## RbKNb2O6 (P4mm), 1 + 1 superlattice
SCAN results
remark: doubtful
hole effective mass (harmonic mean over directions): 1.626 mₑ

## hexagonal ordered ZrMo0.5W0.5N2 (P-6m2), 1 + 1 superlattice
PW91 results
electronic density of states near the Fermi level (within about 0.4 eV): 0.426 states/eV per atom

## SnSiC2 (P63mc)
GW (G0W0@PBE) results
computed band-gap energy: 1.70 eV

## orthorhombic PbTiN2 (lead titanium nitride) (Ima2)
optB88-vdW results
computed band-gap energy: 1.89 eV